Calculated properties

underdense amorphous InGaZnO4 of density 5.53 g/cm³, Ga atom (bonded to 4 O; 3.02 Å from the defect) at interstitial H (charge +1; as a hydroxyl; nearest metals In at 2.5 Å, Zn at 2.6 Å, In at 2.6 Å, Zn at 2.7 Å and Ga at 2.9 Å) by DFT (r2SCAN) (remark: not checked against measurements; a learned potential made the glass; includes a lasting rearrangement of the glass; without the cell's charged background, about 0.2 eV higher per unit of positive charge; with the core hole its sign may differ) → Ga 1s XPS binding energy shift (initial-state approximation) referenced to the mean of all Ga sites in the defect-free film -0.19 eV, initial-state Ga 1s core-level shift (CLS) from the same atom's binding energy in the pristine structure -0.06 eV
surface-hydroxylated (0001) α-Al2O3 (areal density of bridging OH = 15.3 nm⁻²), C atom (bonded to 3 H and O; one of 4 alike) of intact adsorbed Hf(OMe)4, areal coverage of 0.73 per square nanometer by HSE06 ΔSCF on r2SCAN+rVV10 geometries (remark: not checked against measurements) → E_b(C 1s) − E_b(1s of C bonded to 3 H and O in gaseous Hf(OMe)4) -2.09 eV
alpha-quartz SiO2 in #154, Si-site vacancy, total magnetic moment 0 μB for q = 0 and 1 μB for q = -1, metastable configuration at q = -1 by DD-r2SCAN (remark: one charge is never the lowest (negative U)) → ΔQ (0/-1) 8.27 amu^½ Å, maximum ionic displacement between the 0 and -1 charge states 1.34 Å
amorphous Si3N4 with surface densities of 4.3 NH2 and 4.3 NH per nm², reaction N-H* + Hf(MeCp)2Me(OMe) → N-Hf(MeCp)2(OMe)* + CH4 (Hf(MeCp)2Me(OMe) = methoxo(methyl)bis(methylcyclopentadienyl)hafnium), 1.16 nm² surface unit cell, gas-phase pressure of 10 Pa by transition-state theory on HSE06-D3(BJ)//r2SCAN+rVV10 (remark: r2SCAN+rVV10 missed its lab check on sticking probabilities; its edge-sharing tetrahedra may be unusually reactive; one patch of a glass that a learned potential made; the slab has a lower form; with estimated vibrations) → log10(net TOF / s⁻¹) at 150 °C, without competing reactions -3.7, log10(net TOF / s⁻¹) at 250 °C, without competing reactions -3.9, log10(net TOF / s⁻¹) at 350 °C, without competing reactions -4.0, log10(net TOF / s⁻¹) at 450 °C, without competing reactions -4.1
first transition state in the aqueous cleavage of the Si-O bond of Si(CH2SiH3)(OH)2-OSiH3 (a cluster model of a low-k film or a silane's monolayer) by OH⁻, 3 further explicit waters, etchant at 1 mol/L, associative path; at this point: Si-O forms by ωB97M-V/SMD//B3LYP-D4 → WBI of the Si–O bond to the leaving group 0.62, charge of the central Si in Knizia's intrinsic atomic orbital scheme 1.78 e, partial charge on the leaving oxygen from intrinsic atomic orbital analysis -1.03 e, Si-O Wiberg bond order (forming bond) 0.22
clean Mo(110), reaction Mo(NMe2)4 → Mo(NMe2)3* + NMe2* (Mo(NMe2)4 = tetrakis(dimethylamido)molybdenum) at a full inhibitor layer of acetic acid (bound by AcOH → C2H3O* + O* + ½ H2; 3.9 per nm²), less one molecule per cell,, 1.54 nm² surface unit cell, gas-phase pressure of 10 Pa by transition-state theory on optB88-vdW//r2SCAN+rVV10 (remark: not checked against measurements; each molecule is taken to wait as the bound ion; with estimated vibrations) → log k_b (base 10, backward reaction, s⁻¹) at 250 °C 6.0
4H-SiC, Mn replacing Si, 4H polytype, charge +1, spin 1, on the hexagonal site of Si, about C3v symmetry, nucleus: C with 4 Si at 1.88 to 1.90 Å, 4.73 Å from the atom with the most spin, mean of 3 alike by r2SCAN on HSE06 geometries (remark: may be spin-contaminated; in a test radical the isotropic part was over 25% off the all-electron value) → A_iso(¹³C) -0.22 MHz, ¹³C anisotropic hyperfine parameter b (A∥ = a + 2b) -0.18 MHz
polar orthorhombic (Pca21) ZrO2 with Si on 6.25% of the cation sites, in-plane lattice fixed to the polar phase's (001) plane at -3% biaxial strain, most stable orientation of this phase, one Zr30Si2O64 special quasirandom structure by HSE06 on r2SCAN+rVV10 geometries (remark: not checked against measurements) → energy of the highest filled state with respect to the polar Pca2_1 film's, with the anions as the alignment reference -0.09 eV, E_CBM − E_CBM(polar Pca21 film), aligned at the anions -0.11 eV
the gas-phase dissociative electron attachment e⁻ + SiH3(hfac) → SiH2(hfac) + H⁻, hfac: hexafluoroacetylacetonato by B2GP-PLYP-D3(BJ)//ωB97X-D3(BJ) (remark: not checked against measurements) → thermochemical threshold at 0 K 1.19 eV
bare Ir(111), C atom (bonded to 3 F and C; C-F 1.34 to 1.35 Å, C-C 1.52 Å) of intact adsorbed hexafluoroacetylacetone (enol), coverage 0.98 per nm² by r2SCAN+rVV10 → vertical offset Δz from the highest non-H atom of the pre-adsorption surface 3.1 Å
zincblende GaP, complex formed by a P-site vacancy and the H interstitial, charge-state-specific ground-state geometry by DD-r2SCAN (remark: not checked against measurements) → relaxation volume ΔV_rel of the -1 charge state, Fermi energy at the valence band edge -10.7 Å3, ΔV_rel (q = -1, E_F = E_C) -7.9 Å3, lower bound over defect orientations of the formation energy change per unit tensile biaxial strain in the (001) plane, charge -1, Fermi level at VBM 13 meV/%, upper bound over defect orientations of the formation energy change per unit tensile biaxial strain in the (001) plane, charge -1, Fermi level at VBM 182 meV/%, strain sensitivity of the defect formation energy under [110] uniaxial tensile stress, signed minimum over orientations (q = -1, Fermi level at VBM) -15 meV/%, strain coefficient of the formation energy (tension positive) for uniaxial loading along [110] with free lateral relaxation, most positive over orientations, charge -1, Fermi level at E_V 165 meV/%
elementary step *Al(Me-amd)I2 → *Al(Me-amd)I + *I on NiAl(110) (Al/Ni-terminated), Me-amd: N,N'-dimethylacetamidinate by harmonic transition-state theory on optB88-vdW//rev-vdW-DF2 (remark: the same calculation in rev-vdW-DF2 missed its lab check on barriers; an earlier saddle may be higher) → log10(k_rev/s⁻¹) at 300 °C, per site at unit coverages 9.2, log10 of the fraction of gas-phase collisions with the surface that lead to reaction at 300 °C 0.0
surface reaction H2O(ads) + O(ads) → 2 OH(ads) on Co/Si-terminated CoSi(100) by rev-vdW-DF2 (remark: this method missed its lab check; a lower minimum lies just before the saddle) → activation energy E_a (reference: reactants adsorbed separately) 0.04 eV
the reaction CH3C(C)CHC(C)CH3* + O* → CH3C(C)CHC(C)CH2* + OH* on Ru(0001) by harmonic transition-state theory on RPBE//rev-vdW-DF2 (remark: the barrier may be too low, as DFT didn't follow the whole path) → log10 of the site-normalized forward rate constant in s⁻¹ at unit coverages, 200 °C -1.9, log10 of the site-normalized forward rate constant in s⁻¹ at unit coverages, 300 °C 0.7, log10 of the site-normalized forward rate constant in s⁻¹ at unit coverages, 400 °C 2.6, log10(k_rev/s⁻¹) at 300 °C, per site at unit coverages 9.1
gas-phase protolysis Pt(MeCp)(CH3)3 + HI → Pt(MeCp)(CH3)2I + CH4 by PW6B95-D3(BJ)//ωB97X-D3(BJ) (remark: the same calculation in ωB97M-V missed its lab check on transition metals' reaction enthalpies) → ΔH_rxn at 298 K -125.7 kJ/mol
added Ag atom in a-Na2Si2O5, charge state +1, E_F at midgap, averaged over the lowest-energy site of each cell by PBEsol on r2SCAN geometries (remark: not checked against measurements; a learned potential made the glass) → E_sol vs. bulk Ag 1.64 eV, solution energy with a gas-phase Ag atom as reference -1.45 eV
reactant complex (RC) of the protolysis SiH3N(CH3)2(g) + HCl(g) → SiH2ClN(CH3)2(g) + H2(g), spin singlet by PBE0-D3(BJ)//ωB97X-D3(BJ) (remark: not checked against measurements) → relative enthalpy ΔH at 298 K (isolated reactants taken as zero) -38.5 kJ/mol
a-Ga-Zn-O (cation ratio Ga:Zn = 1:1), Ga atom (bonded to 5 O at 1.82 to 2.32 Å), melt-quench model no. 1, without defects by r2SCAN with semicore states (remark: such values missed their lab check; a learned potential made the glass) → ⁷¹Ga quadrupole coupling constant (C_Q) -28.0 MHz
Si(100)-(2×1), with one OH and one H on each dimer, and every OH on the same side of the row, etch step (*Si)2(*SiH)Si(OH) + HCl(g) → (*Si)(*SiH)SiCl(OH) + *SiH (HCl breaking the Si-Si back bond), 1.18 nm² cell by HSE06-D3(BJ)//r2SCAN+rVV10 (remark: not checked against measurements) → ΔE_ads before reaction (negative if bound) -0.54 eV, reaction energy relative to the separated reactants -0.41 eV, best-site reaction energy, ΔE_r, with the separated reactants as the zero of energy -0.51 eV
gaseous RhI3⁺, doublet, rearranged, cation of: rhodium triiodide by PBE0-D3(BJ)//ωB97X-D3(BJ) (remark: a ground state's spin is unsure) → relative electronic energy of the quartet state (doublet = 0) 0.28 eV
two-atom system of uncharged S and Ar in free space, ΔE = E_pair − ΣE_atom, lowest electronic state identified by scalar-relativistic Hartree-Fock (remark: not checked against measurements) → interaction energy at a separation of 1.6 Å 7.463 eV, interaction energy at a separation of 1.8 Å 4.263 eV, interaction energy at a separation of 2 Å 3.005 eV, interaction energy at a separation of 2.2 Å 2.209 eV, interaction energy at a separation of 2.4 Å 1.231 eV, interaction energy at a separation of 2.6 Å 0.675 eV
gas-phase dissociation ZrMeF⁺ → ZrMe⁺ + F by ωB97M-V//ωB97X-D3(BJ) (remark: not checked against measurements) → E_diss at 0 K 6.27 eV
the 180° domain wall on (10-10) in wurtzite CdSe, the zigzag inversion boundary IDB*, at -3% biaxial strain across the polar axis by HSE06 on r2SCAN+rVV10 geometries (remark: not checked against measurements; the cell's two walls may interact) → DW energy 115.2 mJ/m², domain-wall sideways-motion barrier per unit area (entire wall advancing one step) 210.3 mJ/m²
amorphous Ga-Zn oxide (Ga:Zn = 5:1), Ga atom (neighbours O at 1.89, 1.91, 1.92, 1.93 and 2.13 Å; nearest metal Zn at 2.78 Å; 4.65 Å from the defect) at an O vacancy (charge +1; the missing O was bonded to 3 Ga; nearest metals Ga at 1.8 Å, Ga at 2.0 Å, Ga at 2.3 Å, Ga at 3.2 Å and Ga at 3.7 Å) by LAK on r2SCAN geometries (remark: not checked against measurements; a learned potential made the glass; the isotropic part lacks core polarization; this form is never the stable one in HSE06) → a_iso for ⁶⁹Ga 57.9 MHz, principal hyperfine parameter A_ii(⁶⁹Ga), smallest by absolute value 55.0 MHz, ⁶⁹Ga HFC tensor principal value of intermediate magnitude 55.2 MHz, largest-magnitude principal value of the ⁶⁹Ga hyperfine tensor 63.7 MHz
W in #229, strained along the (100) plane normal, no lateral cell relaxation by DFT (r2SCAN) → minimum phonon frequency over q-points commensurate with a small supercell at a tensile strain of 15% (excluding acoustic modes at Γ, imaginary given as negative) 1.29 THz
AlBrI3* → AlI3* + Br* step on the Al-terminated γ-TiAl(110) slab by harmonic transition-state theory on RPBE//rev-vdW-DF2 (remark: a reactant or product has no intact minimum) → log10 k_fwd (s⁻¹) at 200 °C 7.7, log10 k_fwd (s⁻¹) at 300 °C 8.5, log10 k_fwd (s⁻¹) at 400 °C 9.0
a-HfO2 (6.7 OH/nm²), reaction O-H* + HfCp(NMe2)3 → O-Hf(C5H5)(NMe2)2* + HNMe2 (HfCp(NMe2)3 = (cyclopentadienyl)tris(dimethylamido)hafnium) at a full inhibitor layer of trichloro(propyl)silane (bound by Si(nPr)Cl3 + H* → SiC3H7Cl2* + HCl; 2.5 per nm²), less one molecule per cell,, 1.19 nm² surface unit cell, gas-phase pressure of 10 Pa by transition-state theory on ωB97M-V//r2SCAN+rVV10 (remark: not checked against measurements; a surface atom is drawn up, over an unknown barrier; from a constrained structure, not a true saddle; one patch of a glass that a learned potential made; the top may be a constrained point on the way into the layer; with estimated vibrations) → Arrhenius activation energy for reaction from the adsorbed state (250 °C) 1.52 eV, log10(k/s⁻¹) from the adsorbed state at 250 °C -6.6, log k_b (base 10, backward reaction, s⁻¹) at 250 °C 4.5, log10 of the reactive sticking probability at 250 °C -14.8
oxygen vacancy (V_O) in amorphous indium zinc oxide with In:Zn = 1:3, 153-atom model no. 7, E_F = E_CBM, chemical potential from ½O2 by HISS (remark: a learned potential made the glass; not checked against measurements) → defect formation energy at the lowest-energy site, q = +2 1.99 eV, defect formation energy at the lowest-energy site, q = 0 2.06 eV
clean, dimerized Si0.5Ge0.5(100) with p(2x2) dimer buckling, O atom (in ClMoO2; bonded to Mo) of reacted MoO2Cl2 (split into ClMoO2 (on Ge and Si) and Cl (on Si)), areal coverage of 0.82 per square nanometer by PBEsol ΔSCF on r2SCAN+rVV10 geometries (remark: its lab check passed, but had no case like this; one random arrangement of the alloy; other products may be lower; less sure, as electrons probably drifted into a level that the hole pulls down) → O 1s core-electron binding energy (CEBE) from the adsorbate-free substrate's vacuum level on a scale anchored to one measured line 535.78 eV
dissociative electron attachment to gas-phase TaCl4(OSiH3) yielding TaCl3(OSiH3)⁻ + Cl by r2SCAN-D4//ωB97X-D3(BJ) (remark: not checked against measurements) → thermochemical threshold at 0 K 2.41 eV
two-atom system of uncharged Ir and Pb in free space, ΔE = E_pair − ΣE_atom, lowest electronic state identified by scalar-relativistic r2SCAN (remark: not checked against measurements) → interaction energy at a separation of 0.45 Å 8218.6 eV, interaction energy at a separation of 0.5 Å 5708.2 eV, interaction energy at a separation of 0.6 Å 2983.2 eV, interaction energy at a separation of 0.7 Å 1677.1 eV, interaction energy at a separation of 0.8 Å 984.1 eV, interaction energy at a separation of 0.9 Å 597.9 eV
reaction NbCp(CO)3* → NbCp(CO)2* + CO* on Si-terminated NbSi2(10-12) by RPBE//rev-vdW-DF2 (remark: the surface itself rearranges; the barrier may be too low, as DFT didn't follow the whole path; the barrier may be far too high, as the path may not begin at the reactant's lowest pose; an earlier saddle may be higher) → E_a from the adsorbed reactant 0.32 eV